Relaxed structures from a DFT study of Co on Zr's site in free-standing monolayer 1T-ZrSe2

They can include metastable forms and reference structures, such as a clean host or a free molecule. Learned potentials proposed many of the starting structures, and made any amorphous part.

A slab (CoSe72Zr35, charge +1, net moment 2 μB), relaxed in HSE06:
108
Lattice="22.7534 0 0 -11.3767 19.705 0 0 0 19" pbc="T T F"
Se 20.705 1.09 7.612
Se 18.849 4.461 7.731
Se 16.975 1.096 7.821
Se 0.144 4.442 7.8
Se 13.229 1.099 7.947
Se 3.903 4.38 7.948
Se 15.125 4.395 7.911
Se -1.923 7.702 7.866
Se 1.953 7.696 7.905
Se 17.039 7.686 7.934
Se -0.014 10.97 7.919
Se 3.81 10.956 7.934
Se 1.88 14.235 7.936
Se 5.687 14.208 7.928
Se 7.602 17.413 7.859
Se 3.77 17.498 7.91
Se 9.433 1.098 8.017
Se 7.58 4.363 8.042
Se 11.355 4.378 7.992
Se 5.728 7.654 7.96
Se 9.485 7.654 8.003
Se 13.256 7.669 7.982
Se 7.596 10.919 7.96
Se 11.382 10.944 8.006
Se -3.821 10.976 7.956
Se 15.154 10.959 8.002
Se 9.493 14.175 7.974
Se -5.724 14.268 8.028
Se -1.927 14.25 7.976
Se 11.427 17.399 8.026
Se -3.845 17.525 8.039
Se -0.032 17.519 7.969
Se 13.28 14.244 8.065
Se 5.555 1.055 8.164
Se -7.632 17.637 8.173
Se 1.465 1.068 8.534
Zr 20.784 3.239 9.004
Zr 19.028 0.015 9.233
Zr 17.054 3.263 9.389
Zr -0.043 6.588 9.373
Zr 13.275 3.269 9.517
Zr 2.053 3.542 9.506
Zr -3.788 6.56 9.457
Zr 15.181 6.56 9.507
Zr 3.854 6.685 9.512
Zr 17.055 9.849 9.533
Zr -1.904 9.866 9.481
Zr 1.877 9.871 9.464
Zr 5.714 9.906 9.518
Zr 3.785 13.145 9.493
Zr -0.007 13.153 9.506
Zr 7.594 13.162 9.514
Zr 1.892 16.424 9.504
Zr 5.689 16.427 9.468
Zr 9.476 16.439 9.525
Zr 0.015 19.696 9.535
Zr 3.828 19.686 9.466
Zr 7.587 -0.001 9.59
Zr 9.498 3.286 9.586
Zr 7.609 6.567 9.585
Zr 11.396 6.567 9.563
Zr 9.487 9.846 9.56
Zr 13.276 9.849 9.566
Zr -3.802 13.13 9.552
Zr 11.365 13.128 9.587
Zr 15.146 13.138 9.603
Zr -5.711 16.396 9.629
Zr -1.913 16.425 9.557
Zr 5.731 3.273 9.664
Zr 13.243 16.421 9.706
Co 11.399 19.035 9.867
Zr -7.577 19.652 9.93
Se 0.15 1.849 10.434
Se 19.106 2.205 10.815
Se -1.869 5.324 10.848
Se 15.235 2.187 11.022
Se 17.104 5.423 11.007
Se -3.768 8.717 11.042
Se -0.007 8.736 11.007
Se 5.743 18.645 10.96
Se 11.412 2.18 11.112
Se 5.678 5.537 11.132
Se 9.496 5.476 11.142
Se 13.302 5.458 11.092
Se 1.847 5.554 11.073
Se 11.379 8.748 11.128
Se 15.186 8.729 11.101
Se 3.767 8.781 11.077
Se 7.574 8.779 11.113
Se -5.667 12.012 11.121
Se -1.887 12.025 11.076
Se 1.892 12.039 11.053
Se 5.664 12.038 11.082
Se 9.451 12.034 11.119
Se -3.777 15.314 11.14
Se 0.012 15.32 11.085
Se 3.798 15.332 11.051
Se 7.534 15.304 11.071
Se -1.887 18.608 11.125
Se 1.917 18.61 11.064
Se 9.325 18.579 11.057
Se 7.616 2.185 11.181
Se 3.768 2.324 11.211
Se 13.264 12.014 11.152
Se -7.553 15.27 11.204
Se 11.304 15.291 11.173
Se -5.629 18.577 11.281
Se -9.45 18.466 11.388

A slab (CoSe72Zr35, charge +1, net moment 4 μB), relaxed in HSE06:
108
Lattice="22.7534 0 0 -11.3767 19.705 0 0 0 19" pbc="T T F"
Se 18.903 4.4 7.726
Se 20.831 0.956 7.769
Se 17.014 1.059 7.848
Se 0.137 4.449 7.801
Se -1.913 7.697 7.843
Se 13.229 1.08 7.924
Se 3.909 4.406 7.931
Se 15.158 4.366 7.886
Se 1.957 7.7 7.889
Se 5.734 7.672 7.936
Se 13.271 7.651 7.935
Se 17.06 7.657 7.893
Se 7.599 10.927 7.933
Se -3.818 10.974 7.918
Se -0.011 10.969 7.893
Se 3.811 10.96 7.913
Se 1.875 14.235 7.917
Se 5.683 14.21 7.919
Se 9.477 14.169 7.94
Se -1.934 14.25 7.946
Se 11.38 17.332 7.932
Se 7.577 17.426 7.877
Se -0.042 17.514 7.946
Se 3.768 17.486 7.904
Se 9.418 1.088 7.993
Se 7.583 4.364 8.007
Se 11.366 4.367 7.952
Se 9.49 7.649 7.962
Se 11.383 10.929 7.953
Se 15.165 10.943 7.95
Se 13.277 14.234 8.006
Se -5.727 14.281 7.993
Se -3.861 17.53 8.02
Se -7.641 17.658 8.147
Se 5.538 1.048 8.151
Se 1.514 1.111 8.543
Zr 20.81 3.253 9.067
Zr 7.654 19.675 9.344
Zr 17.061 3.236 9.392
Zr -3.792 6.566 9.421
Zr -0.029 6.6 9.362
Zr -1.906 9.863 9.449
Zr 1.879 9.882 9.445
Zr 9.493 3.281 9.546
Zr 13.273 3.261 9.48
Zr 2.063 3.578 9.5
Zr 15.186 6.546 9.468
Zr 7.617 6.569 9.549
Zr 11.399 6.563 9.516
Zr 3.869 6.702 9.498
Zr 9.49 9.849 9.519
Zr 13.276 9.84 9.51
Zr 5.721 9.91 9.498
Zr 17.045 9.858 9.488
Zr -3.814 13.126 9.517
Zr 3.782 13.144 9.478
Zr 11.372 13.127 9.521
Zr -0.018 13.155 9.479
Zr 7.596 13.159 9.501
Zr 15.124 13.152 9.547
Zr -1.925 16.427 9.53
Zr 1.882 16.42 9.489
Zr 5.68 16.413 9.481
Zr 9.483 16.427 9.505
Co 11.095 19.231 9.5
Zr 0.012 19.692 9.511
Zr 3.825 19.675 9.455
Zr 7.579 0.001 9.578
Zr 5.727 3.275 9.634
Zr -5.729 16.396 9.609
Zr 13.21 16.467 9.663
Zr -7.592 19.65 9.936
Se 0.203 1.871 10.464
Se -1.862 5.323 10.848
Se 19.108 2.216 10.855
Se 15.227 2.183 11.007
Se 17.109 5.424 10.979
Se -3.767 8.702 11.005
Se -0.014 8.751 10.988
Se -1.903 12.028 11.045
Se 1.876 12.043 11.034
Se 3.769 15.322 11.046
Se 1.891 18.605 11.05
Se 5.684 18.616 10.998
Se 11.409 2.183 11.079
Se 5.688 5.546 11.106
Se 9.502 5.477 11.102
Se 13.305 5.452 11.051
Se 1.858 5.592 11.066
Se 11.388 8.742 11.081
Se 15.187 8.722 11.052
Se 3.773 8.803 11.06
Se 7.583 8.78 11.083
Se -5.679 11.998 11.075
Se 5.659 12.044 11.065
Se 9.462 12.025 11.082
Se 13.258 12.006 11.097
Se -3.8 15.311 11.112
Se -0.013 15.318 11.062
Se 7.527 15.29 11.065
Se 11.301 15.274 11.129
Se 9.316 18.523 11.075
Se -1.901 18.603 11.105
Se 7.62 2.195 11.154
Se 3.784 2.346 11.198
Se -7.59 15.265 11.155
Se -9.588 18.521 11.237
Se -5.641 18.573 11.274

A slab (CoSe72Zr35, net moment 1 μB), relaxed in HSE06:
108
Lattice="22.7534 0 0 -11.3767 19.705 0 0 0 19" pbc="T T F"
Se 5.653 1.075 7.925
Se 9.47 1.077 7.929
Se 13.282 1.078 7.928
Se 17.1 1.076 7.923
Se 0 4.383 7.944
Se 3.756 4.364 7.925
Se 7.576 4.375 7.905
Se 11.377 4.373 7.904
Se 15.178 4.377 7.907
Se 18.998 4.365 7.927
Se 5.667 7.665 7.929
Se 9.475 7.667 7.903
Se 13.281 7.667 7.907
Se 17.086 7.666 7.935
Se 7.573 10.964 7.926
Se 11.378 10.957 7.905
Se 15.182 10.966 7.934
Se 9.48 14.272 7.922
Se 13.276 14.273 7.927
Se -7.587 17.518 7.944
Se 7.588 17.517 7.939
Se 1.728 1.003 8.01
Se 21.025 1.004 8.006
Se -1.88 7.662 7.967
Se 1.88 7.662 7.964
Se -0.001 10.949 7.977
Se -3.78 10.955 7.966
Se 3.779 10.954 7.959
Se -5.684 14.248 7.965
Se -1.896 14.232 7.977
Se 1.894 14.232 7.973
Se 5.683 14.248 7.957
Se -3.805 17.505 7.963
Se -0.001 17.503 7.959
Se 3.803 17.506 7.958
Se 11.377 17.712 8.017
Co 0 0.001 9.496
Zr 3.686 0 9.499
Zr 7.546 0.001 9.498
Zr 11.377 0 9.497
Zr 15.207 0.001 9.495
Zr 19.065 0.001 9.494
Zr -1.844 3.198 9.5
Zr 1.845 3.201 9.5
Zr 5.654 3.265 9.454
Zr 9.47 3.278 9.463
Zr 13.283 3.277 9.464
Zr 17.098 3.267 9.455
Zr -3.773 6.537 9.504
Zr 0 6.532 9.547
Zr 3.775 6.538 9.5
Zr 7.573 6.562 9.463
Zr 11.377 6.568 9.456
Zr 15.18 6.563 9.469
Zr -1.896 9.841 9.539
Zr 1.897 9.841 9.535
Zr -5.688 9.852 9.505
Zr 5.689 9.853 9.497
Zr 9.48 9.864 9.462
Zr 13.273 9.865 9.467
Zr -3.803 13.143 9.537
Zr 0.001 13.137 9.542
Zr 3.803 13.142 9.529
Zr -7.601 13.167 9.502
Zr 7.604 13.168 9.492
Zr 11.376 13.174 9.454
Zr -5.722 16.441 9.544
Zr -1.907 16.427 9.534
Zr 1.906 16.428 9.53
Zr 5.72 16.439 9.537
Zr 9.529 16.507 9.498
Zr 13.222 16.503 9.501
Se 0.001 1.996 10.981
Se 7.573 2.2 11.035
Se 11.377 2.201 11.036
Se 15.181 2.199 11.034
Se 5.694 5.457 11.035
Se 9.481 5.472 11.022
Se 13.272 5.472 11.024
Se 17.061 5.455 11.039
Se 15.157 8.749 11.041
Se 7.597 8.75 11.035
Se 11.376 8.755 11.023
Se 9.495 12.045 11.033
Se 13.257 12.044 11.037
Se -9.65 18.705 10.985
Se 9.648 18.703 10.984
Se 3.791 2.188 11.054
Se 18.965 2.185 11.053
Se -1.897 5.432 11.075
Se 1.9 5.433 11.075
Se -3.804 8.739 11.073
Se 0.002 8.748 11.096
Se 3.806 8.74 11.067
Se -5.709 12.041 11.072
Se -1.901 12.039 11.097
Se 1.905 12.039 11.093
Se 5.711 12.04 11.063
Se -7.62 15.343 11.075
Se -3.801 15.331 11.094
Se 0.001 15.334 11.093
Se 3.803 15.33 11.088
Se 7.62 15.342 11.068
Se 11.376 15.323 11.055
Se -5.724 18.632 11.072
Se -1.906 18.629 11.067
Se 1.907 18.628 11.064
Se 5.725 18.63 11.067

A slab (CoSe72Zr35, net moment 3 μB), relaxed in HSE06:
108
Lattice="22.7534 0 0 -11.3767 19.705 0 0 0 19" pbc="T T F"
Se 18.903 4.411 7.732
Se 20.838 0.967 7.766
Se 17.021 1.069 7.846
Se 0.138 4.452 7.804
Se 13.237 1.086 7.919
Se 3.909 4.396 7.931
Se 15.162 4.374 7.893
Se -1.916 7.698 7.853
Se 1.957 7.697 7.894
Se 5.733 7.658 7.938
Se 13.273 7.655 7.945
Se 17.063 7.662 7.908
Se 7.597 10.914 7.935
Se -3.818 10.974 7.929
Se -0.012 10.966 7.898
Se 3.812 10.955 7.916
Se -1.931 14.246 7.948
Se 1.878 14.231 7.914
Se 5.686 14.208 7.917
Se 9.476 14.16 7.939
Se 11.384 17.331 7.925
Se 7.585 17.433 7.873
Se -0.035 17.513 7.94
Se 3.775 17.488 7.898
Se 9.426 1.092 7.985
Se 7.587 4.366 8.009
Se 11.371 4.371 7.953
Se 9.493 7.649 7.969
Se 11.386 10.93 7.961
Se 15.166 10.944 7.961
Se 13.282 14.236 8.01
Se -5.724 14.277 7.995
Se -3.853 17.528 8.013
Se 5.542 1.055 8.147
Se -7.633 17.658 8.146
Se 1.522 1.113 8.544
Zr 20.808 3.258 9.065
Zr 7.66 19.676 9.341
Zr 17.065 3.239 9.398
Zr -3.789 6.571 9.439
Zr -0.029 6.602 9.366
Zr 1.883 9.882 9.446
Zr 3.835 19.676 9.447
Zr 9.502 3.286 9.543
Zr 13.278 3.264 9.478
Zr 2.07 3.58 9.503
Zr 15.19 6.549 9.478
Zr 11.405 6.569 9.522
Zr 3.875 6.706 9.501
Zr 13.28 9.846 9.521
Zr -1.901 9.869 9.459
Zr 5.728 9.918 9.5
Zr 9.492 9.85 9.524
Zr 17.047 9.863 9.501
Zr -3.808 13.129 9.523
Zr 3.789 13.143 9.476
Zr 11.372 13.129 9.525
Zr -0.009 13.16 9.479
Zr 7.606 13.17 9.499
Zr -1.919 16.428 9.524
Zr 1.891 16.421 9.48
Zr 5.688 16.411 9.474
Zr 9.493 16.439 9.499
Co 11.106 19.234 9.499
Zr 0.022 19.692 9.501
Zr 7.589 0.002 9.562
Zr 5.737 3.273 9.635
Zr 7.621 6.569 9.555
Zr 15.127 13.157 9.553
Zr -5.724 16.396 9.602
Zr 13.214 16.468 9.656
Zr -7.58 19.646 9.935
Se 0.204 1.872 10.457
Se 19.113 2.215 10.853
Se -1.854 5.325 10.854
Se 15.231 2.179 11.005
Se 17.11 5.424 10.987
Se -3.764 8.706 11.017
Se -0.008 8.751 10.992
Se -1.896 12.031 11.049
Se 1.882 12.043 11.032
Se 3.777 15.324 11.038
Se 1.9 18.604 11.04
Se 5.693 18.617 10.989
Se 7.628 2.188 11.148
Se 11.416 2.178 11.073
Se 13.307 5.449 11.054
Se 5.691 5.541 11.107
Se 9.506 5.47 11.104
Se 1.856 5.584 11.071
Se 11.389 8.74 11.086
Se 15.188 8.724 11.061
Se 3.77 8.792 11.062
Se 7.585 8.778 11.084
Se -5.675 12.004 11.082
Se 5.658 12.034 11.064
Se 9.466 12.027 11.082
Se 13.26 12.011 11.101
Se -3.79 15.316 11.108
Se -0.003 15.32 11.057
Se 7.529 15.284 11.059
Se 11.309 15.284 11.124
Se 9.32 18.521 11.073
Se -1.892 18.606 11.093
Se 3.791 2.342 11.198
Se -7.582 15.273 11.154
Se -9.579 18.526 11.231
Se -5.628 18.573 11.268

A slab (CoSe72Zr35, net moment 3 μB), relaxed in HSE06:
108
Lattice="22.7534 0 0 -11.3767 19.705 0 0 0 19" pbc="T T F"
Se 17.012 1.098 7.827
Se 20.841 1.102 7.779
Se 18.93 4.422 7.824
Se 13.252 1.084 7.911
Se 0.049 4.381 7.875
Se 7.562 4.368 7.948
Se 11.349 4.382 7.914
Se 15.132 4.399 7.864
Se -1.883 7.672 7.918
Se 1.902 7.661 7.945
Se 9.463 7.673 7.933
Se 13.255 7.684 7.911
Se 17.063 7.686 7.905
Se 11.374 10.973 7.947
Se 15.169 10.973 7.949
Se 3.792 17.5 7.926
Se 7.605 17.471 7.883
Se 5.631 1.046 8.018
Se 9.459 1.081 7.955
Se 3.782 4.348 7.951
Se 5.673 7.662 7.951
Se 0.01 10.949 7.959
Se 3.792 10.95 7.962
Se -3.784 10.963 7.953
Se 7.578 10.963 7.953
Se -1.893 14.231 7.983
Se 1.901 14.224 7.964
Se 5.693 14.229 7.951
Se -5.681 14.256 8.003
Se 9.502 14.257 7.955
Se 13.284 14.306 8.017
Se -3.808 17.498 8.006
Se -0.008 17.501 7.96
Se 1.819 0.972 8.062
Se -7.585 17.515 8.078
Se 11.442 17.643 8.066
Zr 19.017 0.045 9.3
Zr 20.847 3.211 9.294
Zr 13.268 3.281 9.448
Zr 17.063 3.286 9.38
Zr 15.17 6.574 9.444
Zr 7.563 0 9.539
Zr 11.378 0 9.501
Zr 15.193 -0.002 9.464
Zr 1.841 3.185 9.5
Zr 5.655 3.258 9.516
Zr 9.466 3.282 9.497
Zr -3.778 6.548 9.457
Zr -0.005 6.524 9.488
Zr 3.77 6.529 9.511
Zr 7.569 6.563 9.497
Zr 11.371 6.572 9.476
Zr -1.889 9.837 9.506
Zr 1.902 9.834 9.525
Zr -5.687 9.852 9.494
Zr 5.69 9.852 9.517
Zr 9.478 9.869 9.497
Zr 13.268 9.867 9.492
Zr -3.79 13.129 9.548
Zr 0.01 13.131 9.534
Zr 3.811 13.141 9.53
Zr -7.596 13.155 9.533
Zr 7.608 13.175 9.515
Zr 11.384 13.179 9.518
Zr 1.913 16.422 9.513
Zr 5.723 16.447 9.498
Zr 9.537 16.518 9.507
Co -11.372 19.702 9.506
Zr -5.683 16.418 9.615
Zr -1.888 16.422 9.552
Zr -9.468 16.491 9.702
Zr -7.638 19.659 9.699
Se -0.066 2.061 10.936
Se 18.964 2.19 10.919
Se 9.56 18.734 10.94
Se 11.391 2.202 11.045
Se 15.19 2.208 10.993
Se -1.91 5.396 10.98
Se 17.061 5.448 10.99
Se 13.279 5.472 11.018
Se -3.793 8.729 11.043
Se 15.167 8.74 11.039
Se 5.749 18.663 10.987
Se 3.771 2.228 11.125
Se 7.589 2.2 11.083
Se 1.871 5.443 11.057
Se 5.686 5.47 11.071
Se 9.484 5.477 11.052
Se -0.002 8.729 11.062
Se 3.798 8.74 11.075
Se 7.592 8.753 11.067
Se 11.377 8.754 11.051
Se -5.685 12.017 11.085
Se -1.881 12.018 11.089
Se 1.911 12.031 11.087
Se 5.707 12.045 11.078
Se 9.483 12.045 11.073
Se 13.268 12.032 11.08
Se -3.755 15.303 11.132
Se 0.027 15.323 11.093
Se 3.816 15.341 11.07
Se 11.334 15.323 11.128
Se 7.599 15.361 11.065
Se -1.873 18.619 11.091
Se 1.92 18.626 11.05
Se -7.55 15.28 11.17
Se -9.461 18.6 11.221
Se -5.634 18.603 11.171

A slab (CoSe72Zr35, charge -1), relaxed in r2SCAN+rVV10:
108
Lattice="22.7573 0 0 -11.3786 19.7084 0 0 0 19" pbc="T T F"
Se 5.651 1.07 7.925
Se 9.471 1.074 7.929
Se 13.286 1.075 7.93
Se 17.105 1.071 7.926
Se 0 4.376 7.945
Se 3.752 4.358 7.926
Se 7.576 4.374 7.903
Se 11.379 4.371 7.902
Se 15.182 4.373 7.904
Se 19.005 4.359 7.926
Se 5.666 7.666 7.929
Se 9.475 7.669 7.901
Se 13.283 7.668 7.902
Se 17.091 7.665 7.93
Se 7.574 10.969 7.929
Se 11.379 10.961 7.903
Se 15.184 10.969 7.93
Se 9.481 14.281 7.926
Se 13.278 14.28 7.925
Se -7.587 17.52 7.945
Se 7.589 17.52 7.946
Se 1.727 0.996 8.006
Se 21.029 0.998 8.007
Se -1.879 7.66 7.964
Se 1.879 7.66 7.964
Se -3.779 10.956 7.962
Se 0.001 10.95 7.977
Se 3.78 10.957 7.962
Se -5.685 14.25 7.964
Se -1.895 14.233 7.977
Se 1.896 14.233 7.978
Se 5.684 14.252 7.964
Se -3.804 17.506 7.963
Se 0.001 17.503 7.962
Se 3.806 17.506 7.965
Se 11.38 17.716 8.009
Co 0 0.001 9.502
Zr 3.684 -0.002 9.504
Zr 7.547 0.001 9.501
Zr 11.378 0 9.5
Zr 15.21 0 9.502
Zr 19.07 0.003 9.502
Zr -1.845 3.192 9.504
Zr 1.839 3.189 9.503
Zr 5.651 3.263 9.453
Zr 9.469 3.278 9.464
Zr 13.285 3.278 9.465
Zr 17.1 3.267 9.455
Zr -3.772 6.536 9.5
Zr 0.001 6.528 9.549
Zr 3.773 6.534 9.501
Zr 7.573 6.562 9.463
Zr 11.378 6.57 9.453
Zr 15.183 6.564 9.465
Zr -1.896 9.841 9.537
Zr 1.898 9.84 9.536
Zr -5.689 9.854 9.499
Zr 5.69 9.855 9.5
Zr 9.482 9.867 9.464
Zr 13.275 9.869 9.464
Zr -3.803 13.146 9.536
Zr 0.001 13.138 9.547
Zr 3.806 13.145 9.538
Zr -7.604 13.172 9.502
Zr 7.607 13.174 9.499
Zr 11.378 13.18 9.453
Zr -5.724 16.445 9.546
Zr -1.908 16.43 9.536
Zr 1.908 16.43 9.537
Zr 5.725 16.445 9.548
Zr -9.536 16.513 9.503
Zr 9.535 16.522 9.507
Se 0 1.995 10.999
Se 7.574 2.203 11.037
Se 11.378 2.205 11.039
Se 15.183 2.203 11.039
Se 5.695 5.458 11.037
Se 9.483 5.475 11.023
Se 13.273 5.476 11.023
Se 17.063 5.459 11.038
Se 7.599 8.752 11.038
Se 11.379 8.758 11.023
Se 15.159 8.752 11.038
Se 9.499 12.048 11.037
Se 13.258 12.047 11.037
Se -9.652 18.711 10.997
Se 9.651 18.714 10.998
Se 3.792 2.189 11.059
Se 18.965 2.189 11.06
Se -1.9 5.431 11.078
Se 1.899 5.43 11.077
Se -3.805 8.741 11.071
Se 0.001 8.748 11.098
Se 3.806 8.74 11.071
Se -5.711 12.043 11.071
Se -1.903 12.04 11.099
Se 1.904 12.039 11.099
Se 5.713 12.043 11.071
Se -7.624 15.348 11.078
Se -3.802 15.334 11.097
Se 0 15.337 11.099
Se 3.803 15.334 11.098
Se 7.626 15.349 11.078
Se 11.38 15.33 11.06
Se -5.726 18.637 11.077
Se -1.907 18.634 11.071
Se 1.906 18.634 11.072
Se 5.726 18.638 11.078

A slab (CoSe72Zr35, charge -1, net moment 2 μB), relaxed in r2SCAN+rVV10:
108
Lattice="22.7573 0 0 -11.3786 19.7084 0 0 0 19" pbc="T T F"
Se 17.016 1.096 7.815
Se 20.861 1.094 7.756
Se 18.937 4.423 7.816
Se 13.254 1.082 7.906
Se 3.78 4.341 7.944
Se 0.054 4.383 7.867
Se 7.563 4.364 7.94
Se 11.352 4.381 7.907
Se 15.138 4.399 7.857
Se -1.884 7.673 7.916
Se 1.899 7.66 7.935
Se 5.672 7.66 7.937
Se 9.466 7.674 7.922
Se 13.26 7.686 7.907
Se 17.069 7.688 7.905
Se 3.79 10.951 7.945
Se 7.581 10.966 7.937
Se 11.38 10.977 7.94
Se 5.695 14.233 7.936
Se 9.509 14.263 7.944
Se 3.791 17.503 7.917
Se 7.61 17.47 7.868
Se 5.62 1.039 8.023
Se 9.456 1.078 7.952
Se -3.787 10.968 7.957
Se 0.005 10.952 7.953
Se 15.173 10.98 7.952
Se -1.9 14.236 7.985
Se 1.896 14.228 7.953
Se -5.685 14.263 8.011
Se 13.288 14.323 8.024
Se -3.816 17.499 8.011
Se -0.014 17.504 7.957
Se 1.798 0.956 8.08
Se -7.594 17.523 8.095
Se 11.449 17.673 8.082
Zr 19.028 0.045 9.275
Zr 20.855 3.203 9.275
Zr 13.271 3.281 9.442
Zr 17.068 3.285 9.373
Zr 15.172 6.575 9.442
Co -0.002 0.001 9.498
Zr 7.558 0.003 9.54
Zr 11.378 0 9.5
Zr 1.84 3.188 9.498
Zr 5.653 3.256 9.511
Zr 9.466 3.282 9.493
Zr -3.777 6.547 9.459
Zr -0.007 6.525 9.489
Zr 3.771 6.531 9.5
Zr 7.569 6.563 9.486
Zr 11.372 6.573 9.469
Zr -1.892 9.84 9.506
Zr 1.899 9.837 9.512
Zr -5.69 9.854 9.499
Zr 5.689 9.854 9.5
Zr 9.479 9.87 9.486
Zr 13.27 9.87 9.493
Zr 0.006 13.135 9.53
Zr 3.809 13.143 9.513
Zr 7.609 13.177 9.5
Zr 11.384 13.182 9.511
Zr 15.156 13.161 9.54
Zr 1.91 16.426 9.507
Zr 5.722 16.45 9.488
Zr 9.536 16.522 9.499
Zr 3.819 19.706 9.459
Zr -3.794 13.134 9.557
Zr -5.692 16.425 9.626
Zr -1.894 16.427 9.557
Zr -9.478 16.502 9.726
Zr -7.654 19.662 9.726
Se -0.07 2.035 10.918
Se 18.974 2.184 10.905
Se 9.581 18.752 10.917
Se 11.392 2.204 11.042
Se 15.194 2.209 10.988
Se -1.91 5.387 10.976
Se 17.063 5.444 10.988
Se 9.482 5.48 11.046
Se 13.279 5.472 11.014
Se -3.795 8.729 11.047
Se 15.166 8.739 11.042
Se 11.374 8.756 11.046
Se 1.922 18.63 11.048
Se 5.759 18.669 10.976
Se 3.768 2.239 11.13
Se 7.588 2.205 11.083
Se 1.869 5.443 11.055
Se 5.684 5.475 11.064
Se -0.002 8.732 11.059
Se 3.796 8.742 11.063
Se 7.589 8.757 11.055
Se -5.69 12.019 11.093
Se -1.882 12.021 11.092
Se 1.912 12.034 11.077
Se 5.705 12.048 11.063
Se 9.479 12.048 11.065
Se 13.263 12.034 11.083
Se -3.759 15.309 11.142
Se 0.027 15.326 11.092
Se 3.816 15.344 11.06
Se 11.324 15.325 11.132
Se 7.599 15.368 11.055
Se -1.876 18.626 11.093
Se -7.558 15.284 11.185
Se -9.483 18.614 11.244
Se -5.637 18.611 11.184

A slab (CoSe72Zr35, charge -1, net moment 4 μB), relaxed in r2SCAN+rVV10:
108
Lattice="22.7573 0 0 -11.3786 19.7084 0 0 0 19" pbc="T T F"
Se 5.674 1.081 7.926
Se 9.479 1.081 7.931
Se 13.28 1.082 7.932
Se 17.084 1.081 7.928
Se 0 4.381 7.936
Se 3.774 4.373 7.926
Se 7.582 4.377 7.912
Se 11.379 4.375 7.912
Se 15.177 4.377 7.914
Se 18.984 4.373 7.927
Se 5.676 7.667 7.93
Se 9.479 7.667 7.912
Se 13.28 7.667 7.913
Se 17.081 7.668 7.931
Se 7.577 10.96 7.932
Se 11.38 10.955 7.914
Se 15.181 10.959 7.932
Se 9.479 14.254 7.928
Se 13.28 14.254 7.928
Se -7.584 17.517 7.937
Se 7.586 17.518 7.937
Se 1.825 1.053 7.966
Se 20.931 1.055 7.967
Se -1.885 7.664 7.952
Se 1.885 7.665 7.952
Se -3.783 10.954 7.952
Se 0.001 10.95 7.963
Se 3.784 10.955 7.952
Se -5.684 14.243 7.953
Se -1.895 14.233 7.963
Se 1.896 14.233 7.964
Se 5.685 14.244 7.954
Se -3.798 17.508 7.953
Se 0.001 17.508 7.953
Se 3.8 17.509 7.954
Se 11.38 17.599 7.968
Co -0.001 0.001 9.5
Zr 3.717 -0.001 9.499
Zr 7.556 0 9.499
Zr 11.379 0 9.5
Zr 15.202 0 9.501
Zr 19.039 0.002 9.5
Zr -1.86 3.219 9.499
Zr 1.857 3.218 9.498
Zr 5.664 3.269 9.466
Zr 9.473 3.279 9.474
Zr 13.282 3.279 9.475
Zr 17.09 3.273 9.468
Zr -3.777 6.543 9.499
Zr 0.001 6.542 9.53
Zr 3.778 6.542 9.498
Zr 7.576 6.565 9.474
Zr 11.379 6.569 9.47
Zr 15.18 6.567 9.475
Zr -1.897 9.845 9.525
Zr 1.899 9.844 9.525
Zr -5.689 9.854 9.5
Zr 5.69 9.854 9.5
Zr 9.481 9.863 9.475
Zr 13.276 9.865 9.476
Zr -3.801 13.143 9.525
Zr 0.001 13.138 9.53
Zr 3.803 13.142 9.526
Zr -7.6 13.164 9.501
Zr 7.603 13.165 9.5
Zr 11.378 13.167 9.469
Zr -5.713 16.438 9.531
Zr -1.904 16.429 9.525
Zr 1.904 16.429 9.526
Zr 5.713 16.438 9.532
Zr -9.52 16.487 9.501
Zr 9.52 16.491 9.501
Se 0 2.109 11.032
Se 7.58 2.199 11.046
Se 11.379 2.2 11.047
Se 15.178 2.2 11.047
Se 5.695 5.464 11.045
Se 9.483 5.475 11.036
Se 13.274 5.475 11.037
Se 17.063 5.465 11.047
Se 7.595 8.753 11.047
Se 11.379 8.758 11.037
Se 15.163 8.754 11.048
Se 9.494 12.044 11.048
Se 13.265 12.043 11.048
Se -9.552 18.655 11.032
Se 9.554 18.656 11.031
Se 3.794 2.19 11.061
Se 18.964 2.191 11.062
Se -1.9 5.455 11.071
Se 1.901 5.454 11.07
Se -3.801 8.749 11.069
Se 3.802 8.748 11.068
Se 0.001 8.753 11.086
Se -5.702 12.041 11.069
Se -1.9 12.041 11.087
Se 1.901 12.041 11.087
Se 5.703 12.041 11.069
Se -7.604 15.335 11.073
Se -3.797 15.331 11.087
Se 0.001 15.333 11.088
Se 3.799 15.332 11.087
Se 7.607 15.336 11.072
Se 11.38 15.327 11.063
Se -5.705 18.627 11.071
Se -1.901 18.627 11.068
Se 1.901 18.626 11.069
Se 5.705 18.627 11.073
